First-principles data

| Crystal | Symmetry | Functional | Formation enthalpy [eV atom⁻¹] |
|---|---|---|---|
| Ta4Fe5Ge | P4/mmm | GGA-PBEsol | -0.20 |